compound	symmetry	case	theory	rigidity modulus [GPa]	tensile modulus [GPa]
cubic HfPd2Cd	#225	-	r2SCAN	43	118
NaB2F7	P1	-	r2SCAN	5.1	13
hexagonal ZrTaP2	#194	-	r2SCAN	109	269
triclinic Tl4InAs3	#1	spin polarisation off	r2SCAN+rVV10	8.8	24.2
V5Mo3MnSn	Cm	-	PBE	81	214
NaYS2	R-3m	-	r2SCAN	33	82
RbCd4As3	P4/mmm	-	r2SCAN+rVV10	15	40
trigonal Cd2Ti4N3	#164	-	r2SCAN	80.1	205
orthorhombic Ba2FeN3	#64	-	r2SCAN	36	94
tetragonal KGd2N2	#139	-	r2SCAN	30	73
Hf3NiCu2Ga3	P-62m	-	r2SCAN	86	218
orthorhombic lutetium nickelate	-	-	r2SCAN	93	243
hexagonal Li3BiSe3	#173	-	PBE	8	20
cubic NaIn5Se8	#216	-	r2SCAN+rVV10	11	30
orthorhombic Ti2Sb	#64	-	PBE	39	104
PtPb2	I4/mmm	-	r2SCAN	7	19